First-principles data

Within PBE0-D3(BJ)//ωB97X-D3(BJ), the polar dissociation of an isolated BCl(AsH3) molecule to BCl⁻ and AsH3⁺ by electron impact (remark: not checked against measurements; the neutral has a lower form) is found to have a thermodynamic energy threshold E_thr at 0 K of 9.67 eV.
the gas-phase ion-pair formation e⁻ + Ga(NHMe) → Ga⁺ + NHMe⁻ + e⁻ was studied in B2GP-PLYP-D3(BJ)//ωB97X-D3(BJ) (remark: not checked against measurements), where its thermodynamic energy threshold E_thr at 0 K equals 8.98 eV.